[HSE06 on r2SCAN geometries] low-density amorphous structure of InGaZnO4 at 5.24 grams per cubic centimetre, O atom (bonded to 1 In, 1 Ga and 2 Zn; 3.43 Å from the defect) at an O vacancy holding one H (charge -1; as H on metal; the missing O was bonded to 1 Ga and 2 Zn; nearest metals Zn at 1.3 Å, Zn at 1.6 Å, Ga at 1.7 Å, In at 3.1 Å and Zn at 3.5 Å) (remark: such values missed their lab check; a learned potential made the glass; metals trap two of the electrons, and in HSE06 such forms are almost never as stable as charge +1): C_Q(¹⁷O) = 2.67 MHz